We ran HSE06 ΔSCF on r²SCAN geometries on an O atom (neighbours Zn at 2.00 Å (which has 4 O), Zn at 2.08 Å (6 O), In at 2.11 Å (5 O), In at 2.16 Å (5 O); 2.46 Å from the defect) at an O vacancy (charge +2; the missing O was bonded to 2 In and 1 Zn; nearest metals In at 2.3 Å, Zn at 2.6 Å, Zn at 2.8 Å, In at 2.9 Å and Zn at 3.2 Å) in a-InGaZnO (In:Ga:Zn = 2:1:2) (remark: not checked against measurements; a learned potential made the glass; without the cell's charged background, about 0.2 eV higher per unit of positive charge) and found that its O 1s XPS binding energy shift vs. the mean over O atoms in the defect-free film is 0.23 eV.
When a rearranged form of bare C54-TiSi2(001), after adsorbing 23.0 F per nm² (1.57 nm² cell) is calculated with rev-vdW-DF2//r²SCAN+rVV10 (remark: a rebuilt layer, which a real surface needn't reach; r2SCAN+rVV10's magnetism here may be an artefact), the surface work function is 5.78 eV and the change in surface work function compared with the surface before modification is 1.19 eV.
When one impact of a neutral 50 eV Ar atom on a-Si3N4 with F and NH after structural rearrangement (30° off-normal incidence, trajectory 1.59 Å from H 1.0 Å beneath the top and 1.66 Å from N 1.8 Å beneath the top, 0 K substrate, depths referenced to the uppermost host atom, positive downward, negative above it) is calculated with r²SCAN molecular dynamics (remark: one trajectory, not a mean; a learned potential made the glass), the kinetic energy (KE) of the bombarding particle after 0.8 fs is 50.03 eV, the kinetic energy (KE) of the bombarding particle after 5 fs is 49.99 eV, the kinetic energy (KE) of the bombarding particle after 9.2 fs is 49.50 eV, the kinetic energy (KE) of the bombarding particle after 13.4 fs is 47.56 eV, the kinetic energy (KE) of the bombarding particle after 17.8 fs is 43.56 eV and the kinetic energy (KE) of the bombarding particle after 22.4 fs is 37.79 eV.
We ran DFT (r2SCAN) on an In atom (neighbours O at 2.08, 2.08, 2.16 and 2.29 Å; H at 1.81 Å; nearest metal In at 2.99 Å; 1.81 Å from the defect) at an O vacancy with one H 2.7 Å away (charge 0; as H on metal; the missing O was bonded to 3 In; the metals nearest to the vacant site are In at 1.7 Å, Zn at 2.4 Å, In at 2.5 Å, Zn at 2.5 Å and Zn at 3.2 Å) in a-In-Zn-O (cation ratio In:Zn = 2:1) (remark: not checked against measurements; a learned potential made the glass; the structure isn't a minimum in HSE06; it may ionize in a larger cell; this method's Ga and In couplings were 30 to 70% too small in two measured radicals; the isotropic part lacks core polarization; this form is never the stable one in HSE06) and found that its ¹¹⁵In Fermi contact hyperfine coupling is -143 MHz, its ¹¹⁵In A-tensor principal value (smallest by absolute value) is -124 MHz, its ¹¹⁵In hyperfine coupling tensor principal component (intermediate in magnitude) is -150 MHz and its ¹¹⁵In hyperfine interaction along the principal axis of strongest coupling is -156 MHz.
We ran r²SCAN+rVV10 on the reaction 1/2 H2(g) → H(surface) on Si(111):H with one H on every top-layer Si atom, plus 5.2 adsorbed H per nm² (1.15 nm² supercell) (remark: this method missed its lab check on metals; a rebuilt layer, which a real surface needn't reach) and found that its mean ΔE_rxn from 3.5 nm⁻² up to this coverage is -0.08 eV.
We ran LAK on r²SCAN geometries on an O atom (bonded to 4 In; 3.53 Å from the defect) at interstitial H (charge +1; as a hydroxyl; nearest metals Zn at 2.5 Å, In at 2.8 Å, In at 2.9 Å, In at 2.9 Å and In at 3.0 Å) in a-InGaZnO (In:Ga:Zn = 10:1:1) (remark: such values missed their lab check; a learned potential made the glass) and found that its oxygen-17 quadrupolar coupling C_Q is 0.57 MHz.
When the reaction OH(surface) + HCl(g) → Cl(surface) + H2O(g) on hydroxylated MgO(111), with 13.1 bridging OH per nm², after replacing 13.1 OH per nm² by Cl (0.92 nm² cell) is calculated with rev-vdW-DF2//r²SCAN+rVV10 (remark: not checked against measurements; a rebuilt layer, which a real surface needn't reach), the mean ΔE_rxn from 9.8 nm⁻² up to this coverage is 0.31 eV.
When a gain peak (mostly the O-H stretch of hydrogen-bonded OH bonded to two Al; the higher in wavenumber of 2 such) in the infrared difference spectrum (after less before, reacting groups only, field normal to the surface, 20 cm-1 line width) of the step O-H* + MoOCl4 → O-MoOCl3* + HCl on hydroxylated α-Al2O3(0001), with 15.3 bridging OH per nm² (1.4 nm² cell) is calculated with r²SCAN+rVV10 (remark: such values missed their lab check in r2SCAN+rVV10; the product may have lower forms), the harmonic wavenumber is 3717 cm^-1.
We ran PBEsol on HSE06 geometries on Al on Zr's site next to Al on Zr's site in monoclinic ZrO2 [P21/c] (charge -1, spin 1/2, about C1 symmetry, nucleus: Zr with 7 O at 2.09 to 2.25 Å, 4.0 Å from the atom with the most spin) (remark: this charge is never the stable one; the isotropic part is numerically unsure by about 3 MHz; the isotropic part lacks core polarization) and found that its ⁹¹Zr isotropic hyperfine coupling constant is 0.76 MHz.
When a random distribution of Ti on the Al sublattice of copper dialuminide (CuAl2) [I4/mcm, #140] (c = 2.9/100 per lattice site, or 4% relative to Al sites only, static ions, directional average) is calculated with PBEsol + Kubo-Greenwood, the ρ_0 is 30.4 μΩ-cm and the ρ_res/c (c = defect concentration) is 11 μΩ cm per % of sites.
When La on Hf's site next to S on O's site in monoclinic HfO2 [P21/c] (charge 0, spin 1/2, on the O site with 3 Hf at a mean 2.08 Å, about C1 symmetry, nucleus: O with 3 Hf at 2.06 to 2.24 Å and 1 S at 2.32 Å, 2.32 Å from the atom with the most spin) is calculated with PBEsol on HSE06 geometries (remark: this charge is never the stable one), the ¹⁷O isotropic hyperfine coupling constant is -39.4 MHz, the anisotropic ¹⁷O hyperfine coupling constant b (A∥ = a + 2b) is -43.6 MHz, the quadrupolar coupling constant χ of oxygen-17 is -3.04 MHz and the spin-up minus spin-down electron count in the atom's Voronoi cell is 0.273 electrons.
We ran PBEsol ΔSCF on r²SCAN+rVV10 geometries on an O atom (in HO2; bonded to H and O; donating an H bond to O) of reacted O3 (split into OH (with H from the slab, on Si) and HO2 (with H from the slab, on Si)) on α-cristobalite SiO2(101) with 4.9 Si-H per nm² (coverage 0.61 per nm²) (remark: not checked against measurements; other products may be lower; less sure, as electrons probably drifted into a level that the hole pulls down) and found that its O 1s chemical shift relative to O with 2 O neighbors in gas-phase O3 is -7.92 eV.
When a Zn atom (bonded to 4 O; 3.02 Å from the defect) at an O vacancy holding one H (charge -1; as H on metal; the missing O was bonded to 1 In and 2 Zn; nearest metals Zn at 1.7 Å, Zn at 1.9 Å, In at 2.1 Å, Zn at 3.3 Å and Zn at 3.5 Å) in amorphous In-Zn oxide (In:Zn = 1:1) is calculated with DFT (r2SCAN) (remark: such values missed their lab check; a learned potential made the glass; it may ionize in a larger cell; metals trap two of the electrons, and in HSE06 such forms are almost never as stable as charge +1), the ⁶⁷Zn quadrupolar coupling constant C_Q is 26.1 MHz and the asymmetry η_Q of the quadrupole coupling tensor is 0.60.
When a Ga atom (bonded to 4 O; 3.34 Å from the defect) at an O vacancy (charge +2; the missing O was bonded to 1 In and 3 Zn; nearest metals Zn at 2.0 Å, Zn at 2.0 Å, In at 2.4 Å, Zn at 2.5 Å and Zn at 2.9 Å) in a-InGaZnO (In:Ga:Zn = 1:3:6) is calculated with HSE06 on r²SCAN geometries (remark: such values missed their lab check; a learned potential made the glass), the ⁷¹Ga quadrupolar coupling constant C_Q is -16.9 MHz.
When the reaction O-H* + GaMe3 → O-GaMe2* + CH4 (first ligand exchange) on hydroxylated anatase TiO2(001) surface with a terminal OH density of 4.7 nm⁻² (1.28 nm² supercell) is calculated with transition-state theory on rev-vdW-DF2//r²SCAN+rVV10 (remark: r2SCAN+rVV10 missed its lab check on barriers), the log10 of the gas-surface reaction rate in s⁻¹ per free site at a reactant gas pressure of 1 Torr and 100 °C is 3.4, the log10 of the gas-surface reaction rate in s⁻¹ per free site at a reactant gas pressure of 1 Torr and 200 °C is 2.5, the log10 of the gas-surface reaction rate in s⁻¹ per free site at a reactant gas pressure of 1 Torr and 300 °C is 1.9, the log10 of the gas-surface reaction rate in s⁻¹ per free site at a reactant gas pressure of 1 Torr and 400 °C is 1.5, the log₁₀ of the first-order rate constant for reaction from the adsorbed state, in s⁻¹, at 100 °C is 7.8 and the log₁₀ of the first-order rate constant for reaction from the adsorbed state, in s⁻¹, at 200 °C is 8.7.
When the complex formed by titanium incorporated on the aluminum sublattice and oxygen incorporated on the nitrogen sublattice (Ti(Al)–O(N)) in wurtzite aluminum nitride (charge +1, spin 1/2, about Cs symmetry, nucleus: Al with 4 N at 1.87 to 1.90 Å, 3.16 Å from the atom with the most spin, mean of 2 alike) is calculated with hybrid DFT (HSE06) (remark: the isotropic part lacks core polarization), the smallest-magnitude principal value of the ²⁷Al hyperfine tensor is 10.2 MHz, the intermediate-magnitude principal value of the ²⁷Al hyperfine tensor is 10.7 MHz and the ²⁷Al principal hyperfine constant A_ii (largest in magnitude) is 13.5 MHz.
We ran DFT (PBEsol) on interstitial B at the coincidence interface of Al3Sc(111) with Si-terminated 3C-SiC(111) (1.16 nm² of interface per solute atom, surface cell ratio 4:13, relative rotation 13.9°, residual SiC strain 4.1% / 4.1%) (remark: the same calculation in r2SCAN missed its lab check; an idealized interface, with no sites tried inside the SiC; the conductor would break within itself first; includes a transfer of charge that parted faces wouldn't have) and found that its change in ideal work of separation per segregant atom, Rice-Wang thermodynamic model, segregant on the SiC fracture surface (negative if embrittling) is -1.43 eV.
When the AbBcBbA BcCaCcB to AbBcBbA CaAbAaC sliding transition of a parallel MoGe2N4 bilayer (bottom-up stacking notation, uppercase anions) is calculated with HSE06-D3(BJ) on r²SCAN+rVV10 geometries (remark: not checked against measurements), the change in the electrostatic potential jump, upper minus lower vacuum is -241.3 mV and the switchable 2D sheet polarization (half the size of the change in dipole per area normal to the plane) is 1.068 pC/m.
We ran DFT (r2SCAN) on a vacant O site near the interface of orthorhombic-phase HfO2(100) on amorphous SiO2 (depth into orthorhombic HfO2 from interface 1: 0.7 Å) (remark: one site in one model; the defect moves or rebonds away from this site; the same calculation in HSE06 missed its lab check) and found that its defect charge transition energy (+2/0) above the valence band edge of orthorhombic HfO2 is 4.46 eV.
We ran RPBE//rev-vdW-DF2 on Ru(Me-amd)(CO) adsorbed on Ru(10-15) precovered with 11.8 O per nm² (1.35 nm² cell, Me-amd: N,N'-dimethylacetamidinate) (remark: the same calculation in rev-vdW-DF2 missed its lab check on clean surfaces; the search may have missed a lower arrangement of the layer) and found that its formation energy relative to Ru(s), CH4(g), NH3(g), H2O(g) and H2(g) is 7.91 eV.
We ran HISS on an Al vacancy near the Si3N4/polar-Al0.25Ga0.75N interfaces (3.9 Å into Al0.25Ga0.75N from interface 2, N-polarity (000-1) face of Al0.25Ga0.75N touching Si3N4, 4 bonds to N) (remark: one site in one model; a nearby site is lower; a lower state of another sort isn't counted; the same calculation in HSE06 missed its lab check) and found that its U_eff = E(q+1) + E(q−1) − 2E(q) at q = -1 is 0.61 eV.
We ran DFT (r2SCAN) on an extra Ti atom in fluorosilicate glass (SiOF) with 7% F (charge 0, mean over cells) (remark: not checked against measurements; the glass is a bond-switching model; charge or spin leaves the guest in some cells; a lower path may be missing) and found that its barrier to diffuse 10 Å from its lowest-energy site is 2.23 eV.
We ran harmonic transition-state theory on optB88-vdW//rev-vdW-DF2 on CH2OH(a) → HCHO(a) + H(a) on the Rh(100) facet (remark: the same calculation in rev-vdW-DF2 missed its lab check on barriers) and found that its 200 °C forward rate constant, log10(k/s⁻¹) is 8.3, its 300 °C forward rate constant, log10(k/s⁻¹) is 9.1, its 400 °C forward rate constant, log10(k/s⁻¹) is 9.7 and its log10(k_rev/s⁻¹) at 300 °C, per site at unit coverages is 4.3.
We ran PBEsol ΔSCF on r²SCAN geometries on the complex formed by gallium incorporated on the hafnium sublattice and gallium incorporated on the hafnium sublattice (Ga(Hf)–Ga(Hf)) in ordered Hf0.5Zr0.5O2 [Pc, #7] (polar orthorhombic phase, Hf and Zr in alternate (001) planes, charge -2, atom: O with 1 Ga at 1.92 Å and 2 Zr at 2.02 to 2.16 Å, 1.9 Å from the defect) (remark: such values missed their lab check) and found that its O 1s binding energy shift with respect to the corresponding site in the pristine bulk is -0.97 eV and its O 1s BE shift referenced to the mean over O sites in the pristine host is -0.74 eV.
We ran BEEF-vdW on rev-vdW-DF2 geometries on an ordered monolayer of C6H6O (R-OH → RO* + ½ H2, R = phenyl) on pristine (111) facet of Ir (remark: not checked against measurements; a thicker slab probably binds a little more strongly; a small difference, which magnifies errors; at one density or more, a ring has leant over, and binds through its carbons) and found that its ΔE per added molecule (3.93 → 4.49 molecules/nm², ΔE < 0 favorable) is 2.6 eV.
We ran RPBE//r²SCAN+rVV10 on the ligand transfer F* + SiCl4 → Cl* + SiFCl3, which hands Cl to a top Mg atom (originally bonded to 5 F) on MgF2(110) facet (1.58 nm² supercell) (remark: not checked against measurements; the ligand ends on another atom) and found that its reaction energy from the most strongly bound state found to the separated products is 0.01 eV.
We ran HSE06 on r²SCAN geometries on a Ga atom (bonded to 4 O; 3.89 Å from the defect) at an O vacancy holding one H (charge +1; as H on metal; the missing O was bonded to 2 In and 1 Ga; nearest metals Ga at 1.9 Å, In at 1.9 Å, In at 2.5 Å, Ga at 2.9 Å and Zn at 3.0 Å) in a-InGaZnO (In:Ga:Zn = 2:3:1) (remark: such values missed their lab check; a learned potential made the glass) and found that its ⁷¹Ga quadrupolar coupling constant C_Q is -10.8 MHz.
We ran LAK ΔSCF on r²SCAN geometries on a metal with a share of the trapped electrons at interstitial H (charge -1; with two electrons trapped on metals) in a-Ga-Zn-O (cation ratio Ga:Zn = 1:2) (remark: not checked against measurements; a learned potential made the glass; some sites may ionize in a larger cell; some sites aren't minima in HSE06; most sites include a lasting rearrangement of the glass; most sites are probably less stable than at charge +1) and found that its 1σ spread of the Ga 2p core-level binding-energy shift over 18 sites where that atom is Ga is 0.35 eV.
We ran r²SCAN+rVV10 on NO adsorbed on bare bixbyite In2O3(111) (coverage 0.56 per nm², intact) (remark: a self-trapped state could be lower; the gap nearly closes, so it's sensitive to the cell and method) and found that its adsorbate net charge from Bader analysis is 0.01 e, its E_vac(after adsorption) − E_vac(before adsorption) is -0.18 eV and its unsigned net spin moment of the adsorbate by Hirshfeld population analysis is 0.00 μB.
We ran ωB97M-V/C-PCM//B3LYP-D4 on the aqueous cleavage of the Si-Si bond of SiF3-SiH2OH (a cluster model of silicon) by HF (3 further explicit waters, etchant at 1 mol/L, associative path) (remark: this method missed its lab check) and found that its Gibbs free energy barrier at 25 °C (largest rise from the reactants or any preceding minimum, including off-path minima) is 91.6 kJ mol⁻¹ and its log₁₀(k_TST/s⁻¹) per bond (25 °C, [etchant] = 1 M) is -3.3.
We ran RPBE on one adsorbed Ti atom on a (110)-oriented Mo substrate compressed by 1.5% along both in-plane directions (remark: the same calculation in r2SCAN+rVV10 missed its lab check on metal adatoms) and found that its E_ads (vs. isolated atom, negative = bound) is -4.666 eV.
When Pt on Mg's site in MgZnSe2 [P-4m2] (an ordered alloy) is calculated with DD-RSH-CAM (remark: spin-orbit coupling matters here, and is left out; less sure for a partly filled d or f shell; a charge may not be stable), the trap level E_t − E_v (2+/+) is 0.02 eV and the trap depth E_c − E_t (2+/+) is 3.73 eV.